Simulation summary

Formula, Space group, Functional, VBM depth below vacuum [eV]
CaSnGeO5 (100), "C2/c, monoclinic", r2SCAN meta-GGA, 6.74
Cu2HgGeSe2S2 (100), "C2, monoclinic", r2SCAN meta-GGA, 5.01